Calculated properties

Within PBEsol, CdZnF4 (Cmmm, No. 65) is found to have a lattice constant a of 6.953 Å, a lattice constant b of 6.997 Å, a lattice constant c of 3.290 Å, a density of 5.266 g/cm³ and a mean distance to the nearest neighbour of 2.061 Å.
Within PBE, M'-YTaO4 (P2/c) (-1% uniaxial strain along [010]) (remark: doubtful: the k-points may have missed a band edge, or a crossing of bands) is found to have a mean electron mass of 1.80 m_e.
Within HSE06@PBE, h-BN (P63/mmc, No. 194) (under an applied pressure of 1 GPa) is found to have a calculated band gap of 4.66 eV. As measured, BN (h-BN, P63/mmc) at ambient pressure has a band gap of 6.1 eV.
TiMn2 (P63/mmc) (+1% biaxial strain in the (0001) plane) was studied in LDA, where its density of states within about 0.4 eV of the Fermi level equals 1.286 states/eV per atom, its energy relative to the unstrained cell equals 2.890 meV/atom and its mean in-plane stress, positive in tension equals 3.633 GPa.
Within r²SCAN+D4, Sb4S3Te3 (C2/m) (remark: doubtful: it includes the strain energy of another functional's geometry) is found to have an energy of formation of -0.17 eV/atom.
W4GaTe8 (F-43m, No. 216) was studied in PET-MAD-S 1.6 (machine-learned potential), where its volume equals 25.1 Å³/atom.
ZnHgSeTe (R3m, No. 160) was studied in WC (remark: doubtful: it includes the strain energy of another functional's geometry), where its energy of formation equals -0.27 eV/atom.
An ultrathin sheet of CdSe was studied in PBEsol, where its electron affinity equals 4.69 eV.
CuCo2MnGe2 (P-3m1, No. 164) ([1-100], [0001] shear strain component = +4.5%) was studied in PBEsol, where its mean distance to the nearest neighbour equals 2.401 Å, its shortest distance from Co to its first shell of neighbours equals 2.322 Å and its longest distance from Co to its first shell of neighbours equals 2.710 Å.
Within PBEsol, an ultrathin sheet of MoTaS2Te2 is found to have a mean distance to the nearest neighbour of 2.514 Å, a height between the outermost atoms of 3.365 Å, a lattice constant a of 3.407 Å, a lattice constant b of 5.908 Å and a mean distance from the Ta site to its 3 nearest neighbours of 2.418 Å.
Within PBEsol+D3(BJ), Zn2PCl (P3m1, No. 156) ((0001)-plane biaxial strain: +1.5%) is found to have an energy relative to the unstrained cell of 4.387 meV/atom and a mean in-plane stress, positive in tension of 2.208 GPa.
Fe4CoNi3 (I4/mmm, No. 139) was studied in r2SCAN, where its density of states within about 0.2 eV of the Fermi level equals 0.705 states/eV per atom, its spin polarisation near the Fermi level equals -63.71 % and its largest spin moment on one atom equals 2.812 μB.
TaV2MoSi4 (Pmmm) (at 4 GPa) was studied in PET-OMat-S (machine-learned potential), where its volume equals 13.8 Å³/atom.
Within PBEsol, C5SiN8 (R-3m, No. 166) is found to have a volume of 6.7 Å³/atom.
wurtzite SiGe (P63mc) was studied in r2SCAN, where its shear modulus (Hill average) equals 63.33 GPa, its Young's modulus (Hill average) equals 152.6 GPa, its energy relative to the Pm structure equals 5.36 meV/atom, its Poisson's ratio (Hill average) equals 0.205 and its Vickers hardness (empirical estimate) equals 9.563 GPa.
Within PBEsol, In3Ga2P4As (R3m, No. 160) (under an applied pressure of 4 GPa) is found to have a hole mass (harmonic mean over directions) of 0.148 m_e.